First-principles data

## Ir1 Mo3 (Pm$\bar{3}$n, #223), scandium on the iridium site, 1 out of 8
DFT-r2SCAN results
substitution energy: 1.05 eV

## Fe5Al2Si (Fmmm), Ge substituting for Al, 1 in 8
DFT-PBEsol results
substitution energy: 0.57 eV

## SrPdZnGe2 (I-4m2), Pt substituting for Pd, 1 in 5
BEEF-vdW results
remark: doubtful: it includes the strain energy of another functional's geometry
substitution energy: -0.10 eV

## Cd2 Hg1 S3 (Cm, #8), phosphorus on the sulfur site (site 2 of 6), 1 out of 18
r²SCAN+SOC results
remark: doubtful: it includes the strain energy of another functional's geometry
substitution energy: 2.31 eV

## Pd20Te7 (R-3), Al substituting for Pd (site 1 of 4), 1 in 20
DFT-PBEsol results
substitution energy: -0.83 eV

## CsKPb2Bi2 (Cm), As substituting for Bi, 1 in 12
vdW-DF-cx results
remark: doubtful: it includes the strain energy of another functional's geometry
substitution energy: 0.10 eV

## Ni6 Pd1 (I4/mmm, #139), cadmium on the palladium site, 1 out of 5
MACE-MPA-0 (machine-learned potential) results
substitution energy: 0.16 eV

## chalcopyrite copper gallium telluride (I$\bar{4}$2d, #122), antimony on the gallium site, 1 out of 10
DFT-r2SCAN results
substitution energy: 1.96 eV

## Ru2CoCu4Al (R3m), Pd substituting for Ru (next to 3 Al, 1 Co, 7 Cu and 3 Ru), 1 in 8
AM05 results
remark: doubtful: it includes the strain energy of another functional's geometry
substitution energy: -1.10 eV

## In2GaAs3 (R3), Al substituting for Ga (site 1 of 2), 1 in 4
SevenNet-l3i5 (machine-learned potential) results
substitution energy: -0.33 eV

## stannite Cu$_{2}$HgSiTe$_{4}$, indium on the copper site, 1 out of 8
r²SCAN+rVV10 results
remark: doubtful
substitution energy: 1.22 eV

## Cd1 K2 P2 Rb2 (R$\bar{3}$m, #166), barium on the rubidium site, 1 out of 8
DFT-r2SCAN results
substitution energy: -0.30 eV

## Au4 Y1 (C2/m, #12), cadmium on the gold site, 1 out of 24
DFT-r2SCAN results
substitution energy: 0.16 eV

## Ge4 Mo9 Si2 W1 (P1, #1), tin on the silicon site (next to 10 Mo), 1 out of 4
r²SCAN+SOC results
remark: doubtful: it includes the strain energy of another functional's geometry
substitution energy: 1.87 eV

## As3 B1 Ga1 In1 (Imm2, #44), carbon on the arsenic site (next to 2 B), 1 out of 15
r²SCAN+D3(BJ) results
substitution energy: 1.99 eV

## β-H$_{3}$Fe$_{2}$O$_{3}$Cl, cobalt on the iron site (4-fold site), 1 out of 8
DFT-PBEsol results
substitution energy: 0.30 eV

## Co1 H6 La1 (R$\bar{3}$m, #166), zirconium on the lanthanum site, 1 out of 4
PET-OMat-S+D3(BJ) (machine-learned potential) results
substitution energy: 2.49 eV

## vysotskite (PdS) (P42/m), Zr substituting for Pd (site 3 of 3), 1 in 16
r²SCAN+SOC results
substitution energy: -2.36 eV

## Cd3 Se2 Te2 Zn1 (Pm, #6), indium on the cadmium site (site 2 of 3), 1 out of 12
DFT-r2SCAN results
substitution energy: 1.02 eV

## Pb6 S1 Se2 Te3 (P3m1, #156), phosphorus on the selenium site (site 2 of 2), 1 out of 8
SOGGA results
remark: doubtful: it includes the strain energy of another functional's geometry
substitution energy: 1.50 eV

## Al1 As1 Ga5 P5 (P1, #1), tellurium on the phosphorus site (site 5 of 5), 1 out of 10
MACE-MPA-0 (machine-learned potential) results
substitution energy: 0.70 eV

## Mg1 Rh1 Zr1 (P4/nmm, #129), indium on the magnesium site, 1 out of 18
r²SCAN+SOC results
remark: doubtful: it includes the strain energy of another functional's geometry
substitution energy: -0.22 eV

## Br1 Cl5 Rb2 V1 (I4mm, #107), chromium on the vanadium site, 1 out of 4
DFT-r2SCAN results
remark: doubtful: the run may have ended in a false, metastable or unconverged electronic or spin state
substitution energy: 0.71 eV

## triclinic copper tungstate, scandium on the tungsten site, 1 out of 4
DFT-PBEsol results
remark: not the ground state; doubtful
substitution energy: 1.04 eV

## Al1 Ga5 Sb6 (Pmm2, #25), indium on the gallium site (site 2 of 3), 1 out of 10
r²SCAN+D3(BJ)-ATM results
substitution energy: 0.10 eV

## Hg4 Se3 Te3 Zn2 (P3m1, #156), copper on the zinc site (next to 4 Se), 1 out of 6
optB88-vdW results
remark: doubtful: it includes the strain energy of another functional's geometry
substitution energy: 1.48 eV

## Ag1 K1 Se1 (P4/nmm, #129), cadmium on the silver site, 1 out of 8
r²SCAN+SOC results
substitution energy: 0.43 eV

## Cu5Si2S7 (P1), Zn substituting for Si, 1 in 4
DFT-r2SCAN results
substitution energy: 0.64 eV

## Hg5 Te8 Zn3 (P1, #1), aluminum on the zinc site (site 2 of 3), 1 out of 6
r²SCAN+D4+SOC results
remark: doubtful: it includes the strain energy of another functional's geometry
substitution energy: 0.77 eV

## Ba1 Ir4 Si4 (I4/m, #87), aluminum on the silicon site, 1 out of 12
rev-vdW-DF2 results
remark: doubtful: it includes the strain energy of another functional's geometry
substitution energy: 0.02 eV

## Ca2 Pd1 Si3 Zn4 (P$\bar{4}$m2, #115), nickel on the zinc site (site 3 of 3), 1 out of 12
DFT-r2SCAN results
substitution energy: 0.04 eV

## Cu2 Nb3 (I4/mmm, #139), vanadium on the niobium site (next to 2 Cu and 12 Nb), 1 out of 15
AM05 results
remark: doubtful: it includes the strain energy of another functional's geometry
substitution energy: 0.00 eV